With r²SCAN, we obtain for intermetallic MnAu$_5$ in P$\bar{6}$2m, #189 (P = 3 GPa) a volume change of -1.999 %.
With DD-RSH-CAM, we obtain for Ba2Ca2SiGeO8 in Pm a calculated energy band gap of 7.81 eV.
With HSE06, we obtain for In$_5$N$_3$P$_2$ in R$\bar{3}$m, #166 a calculated energy band gap of 0.00 eV.
Calculations on Cd$_2$Hg$_3$Zn$_3$S$_8$ (cadmium mercury zinc sulfide) in P3m1, #156 with r²SCAN+rVV10 yield a directional harmonic mean hole mass ⟨1/m$_h$*⟩⁻¹ of 0.349 m_e.
Calculations on TaNbSi$_2$C$_4$ in P3m1, #156 with HSE12s yield a calculated energy band gap of 0.00 eV.
With HSE06, we obtain for RaAuSF in P4/nmm, #129 (same cell size and shape as RaAgSF) a calculated E$_g$^dir of 1.209 eV.
With MVS, we obtain for barium nickelate in P6$_3$mc, #186 a calculated energy band gap of 1.24 eV.
With r²SCAN+rVV10, we obtain for W2SeS2Te in Cm (+1% uniaxial strain along [001]) a calculated energy band gap of 0.50 eV.
With LDA, we obtain for intermetallic Hg$_2$IrCu$_3$ in R$\bar{3}$m, #166 a density of states within about 0.4 eV of the Fermi energy of 0.421 states/eV per atom.
Calculations on WNbSiN in Pmm2, #25 with PET-MAD-S 1.6 (machine-learned potential) yield a formation enthalpy of -0.31 eV/atom.
Calculations on B4PAs2Sb in R3m (-0.5% biaxial strain in the (11-20) plane) with HSE06 (remark: without LO-TO splitting) yield a highest phonon wavenumber at q = 0 (without LO–TO splitting) of 811 cm^-1.
With vdW-DF2, we obtain for YCoH$_6$ (yttrium cobalt hydride) in R$\bar{3}$m, #166 a directional harmonic mean hole mass ⟨1/m$_h$*⟩⁻¹ of 0.445 m_e, a Voigt–Reuss–Hill shear modulus of 44.92 GPa, a Hill Young's modulus E$_H$ of 112.6 GPa, an elastic tensor component C$_{11}$ of 158.6 GPa and an elastic tensor component C$_{12}$ of 45.96 GPa.